crystal	space group	method	remark	result
tetragonal LaMnRuSi2	I-4m2, No. 119	DFT-r2SCAN	-	EFG Vzz (La) -7.45 ×10²¹ V/m²; EFG asymmetry (La) 0.00; size of the La NMR quadrupolar coupling CQ 37.1 MHz; highest nuclear quadrupole resonance frequency of lanthanum 7.96 MHz; EFG Vzz (Mn) 1.59 ×10²¹ V/m²; EFG asymmetry (Mn) 0.00
Pd2AuSn	Fm-3m	DFT-r2SCAN	-	crystallographic density Dx 13 g/cm³
hexagonal Sb3Y5	P6_3/mcm, No. 193	r2SCAN+rVV10	-	Drude plasma frequency 2.48 eV; root mean square (RMS) electron velocity on the Fermi surface 3.21 ×10⁵ m/s; figure of merit ρ0λ 28.8 ×10⁻¹⁶ Ω m²; smallest intraband plasma frequency 2.05 eV; largest principal value of ωp 3.16 eV; best-axis ρλ 18.9 ×10⁻¹⁶ Ω m²
tetragonal Pt6SnZn	P4/mmm, No. 123	DFT-r2SCAN	-	volume per atom 15.5 Å3/atom
Zr4RhGa	I422	DFT-r2SCAN	-	interband ε2 at 0.5 eV 127; interband ε2 at 0.75 eV 77; interband ε2 at 1 eV 54; interband ε2 at 1.25 eV 41; interband ε2 at 1.5 eV 28; interband ε2 at 2 eV 17
monoclinic Pd2Zn3Zr2	C2/m, No. 12	DFT-r2SCAN	-	energy width ΔE of the hyperbolic window 0.00 eV; average interband ε₂ between 800 and 2500 nm 41
LaPdAs	P63/mmc	DFT-r2SCAN	-	size of the As NMR quadrupolar coupling CQ 62.3 MHz; highest nuclear quadrupole resonance frequency of arsenic 31.2 MHz
CaPt2AlGe	P4/nmm	DFT-r2SCAN	-	CIELAB lightness L* 83; a* -2; b* 18; CIELAB chroma C* 18
rhombohedral Mg3Rh3Sn	R-3m, No. 166	DFT-r2SCAN	-	energy width ΔE of the hyperbolic window 0.00 eV; average interband ε₂ between 800 and 2500 nm 27
monoclinic AgBiSn2Te4	P2/m, No. 10	r2SCAN+rVV10	-	electronic DOS at the Fermi energy 0.12 per eV per atom
Y7Pd2S2	Imm2	DFT-r2SCAN	-	first-neighbor distance r(Y–Pd) 2.83 Å; first-neighbor distance r(Y–S) 2.87 Å
RhGaAl	I4mm	DFT-r2SCAN	-	average net Bader charge per Rh atom -1.76 e; average net Bader charge per Ga atom -0.08 e; average net Bader charge per Al atom 1.83 e
monoclinic HfSe4Sn	C2/m, No. 12	r2SCAN+rVV10	-	reflectivity at 450 nm 26 %; reflectivity at 550 nm 31 %; reflectivity at 633 nm 35 %; reflectivity at 650 nm 35 %
cubic COs2Zr4	Fd-3m, No. 227	DFT-r2SCAN	-	interband ε2 at 0.5 eV 69; interband ε2 at 0.75 eV 55; interband ε2 at 1 eV 49; interband ε2 at 1.25 eV 38; interband ε2 at 1.5 eV 37; interband ε2 at 2 eV 26
cubic LaO6Y3	Ia-3, No. 206	DFT-r2SCAN	-	Bader volume averaged over La sites 19.0 Å³; Bader volume averaged over Y sites 13.2 Å³; Bader volume averaged over O sites 16.5 Å³
orthorhombic Sb2Sn2Y5	Cmce, No. 64	r2SCAN+rVV10	metallic, and in good metals electrons carry most of the heat	bulk modulus divided by modulus of rigidity 1.92; longitudinal wave speed cL 4.30 km s⁻¹; transverse speed of sound 2.38 km s⁻¹; average sound velocity 2.65 km s⁻¹; TD 260 K; glass limit of κ_lat 0.54 W/(m K)
orthorhombic Ba5Bi2Si	Pnma, No. 62	r2SCAN+rVV10	-	average net Bader charge per Ba atom 1.16 e; average net Bader charge per Si atom -2.09 e; average net Bader charge per Bi atom -1.86 e
monoclinic Al2As4Ba2Ca	C2/m, No. 12	r2SCAN+rVV10	-	m*_DOS (electrons) 0.46 m_0; effective density of states at the conduction band edge at 300 K 7.8e+18 cm^-3; energy separation to the next conduction band 0.97 eV; mh* 0.75 m_0; m*_DOS,h 1.6 m_0; effective density of states in the valence band at 300 K 4.9e+19 cm^-3
NaCeMgCl6	P-31c	r2SCAN+U shifted to the HSE06 gap	-	direct optical absorption onset E_onset at 1 μm⁻¹ 6.22 eV; computed offset of the absorption onset above the band gap 1.37 eV; direct optical absorption onset E_onset at 10 μm⁻¹ 7.70 eV; direct-transition absorption coefficient α(589 nm) 0.00 per μm; ideal solar cell efficiency for a 0.5 μm thick absorber with direct absorption only 0.0 %
orthorhombic Ir5Sc6Zn	Immm, No. 71	DFT-r2SCAN	-	ρλ along the worst axis 27.2 ×10⁻¹⁶ Ω m²
tetragonal FeGeNb	P4/nmm, No. 129	DFT-r2SCAN	-	EFG Vzz (Nb) -3.24 ×10²¹ V/m²; EFG asymmetry (Nb) 0.00; size of the Nb NMR quadrupolar coupling CQ 25.1 MHz; highest nuclear quadrupole resonance frequency of niobium 4.18 MHz; EFG Vzz (Fe) 3.40 ×10²¹ V/m²; EFG asymmetry (Fe) 0.00
monoclinic AmMoO8P2	C2/m, No. 12	r2SCAN+U	-	effective hole mass along a direction 2° from the a axis 6.5 m_0; hole effective mass along the b axis 14 m_0; valence-band hole effective mass at an angle of 2° to the reciprocal axis c* 19 m_0
rhombohedral Ir2RuSc4Sn	R-3m, No. 166	DFT-r2SCAN	-	electron occupation of the 3d subshell per scandium atom 1.9; Sc 3d-band center vs. EF (occupied states) -2.59 eV; electron occupation of the 4d subshell per ruthenium atom 7.5; Ru 4d-band center vs. EF (occupied states) -2.28 eV; electron occupation of the 5d subshell per iridium atom 8.1; Ir 5d-band center vs. EF (occupied states) -3.00 eV
triclinic Cu5Pt6	P-1, No. 2	DFT-r2SCAN	-	ρλ along the worst axis 14.7 ×10⁻¹⁶ Ω m²